Computed values

Formula	Space group	Functional	Specific surface energy [J/m²]
(11-21) La3Pd2Tl3 surface	P-62m	r2SCAN+rVV10	1.0